First-principles data

- hydroxylated monoclinic HfO$_2$($\bar{1}$11) surface (2.3 terminal OH/nm², 2.3 bridging OH/nm²), surface Hf atom (bonded to 6 O, and to O of the adsorbate; 2.0 Å below the adsorbate-free surface's top heavy atom) beside the adsorbed product of the step O-HfI3* + H2O → O-HfI2(OH)* + HI (earlier: HfI4 binds at O-H and loses I as HI), adsorption density 0.76 nm⁻²: HSE06 ΔSCF on r2SCAN+rVV10 geometries (remark: its lab check passed, but had no case like this; the product may have lower forms; less sure for a transition metal in a compound) Hf 4f7/2 core-level shift with respect to the substrate line 0.10 eV